Calculated properties

formula  space group  method  ΔEf [eV atom⁻¹]
Mg2Hg2Pb3GeAs8  C2, #5  DFT (PBEsol)  0.01